Calculated properties

We ran PBEsol on the (001) surface of C54 TiSi2 (space group Fddd) (4.3 Å film) and found that its surface energy per unit area is 2.07 J/m2.
When a B2 FeAl(110) slab (8.0 Å film) is calculated with MEAM (force field), the surface energy per unit area is 1.67 J/m2.
When a Co3 Ga1(0001) slab (space group #194) (8.1 Å film) is calculated with WC (remark: doubtful: it includes the strain energy of another functional's geometry), the surface energy per unit area is 2.12 J/m2.
When a β-WP$_{2}$(010) slab (11.2 Å film) is calculated with PET-MAD-S 1.6 (machine-learned potential), the surface energy per unit area is 1.37 J/m2.
We ran MEAM (force field) on an Al1 Mg1(10$\bar{1}$0) slab (space group #166) (3.5 Å film) and found that its surface energy per unit area is 0.60 J/m2.
We ran PBE on the (001) surface of SnS2 (space group Fd-3m) (7.8 Å film) (remark: doubtful: it includes the strain energy of another functional's geometry) and found that its surface energy per unit area is 0.28 J/m2.
We ran vdW-DF on the (101) surface of Ir2ZnB2 (space group I4/mmm) (5.8 Å film) (remark: doubtful: it includes the strain energy of another functional's geometry) and found that its surface energy per unit area is 1.99 J/m2.
When a Co1 Mg1 O2(100) slab (space group #31) (6.6 Å film) is calculated with rigid-ion Morse (force field) (remark: not the ground state), the surface energy per unit area is 1.24 J/m2.
We ran PBE+D3(BJ) on a Ge1 O4 Si1(100) slab (space group #65) (12.1 Å film) (remark: doubtful: it includes the strain energy of another functional's geometry) and found that its surface energy per unit area is 1.57 J/m2.
When a C54 TiGe$_{2}$(010) slab (8.5 Å film) is calculated with r²SCAN, the surface energy per unit area is 1.32 J/m2.
We ran PBE on the (11-20) surface of TiMoNH (space group R3m) (4.4 Å film) and found that its surface energy per unit area is 2.22 J/m2.
We ran PET-MAD-S 1.6 (machine-learned potential) on the (100) surface of ZrTiO4 (space group I-4m2) (5.9 Å film) and found that its surface energy per unit area is 0.90 J/m2.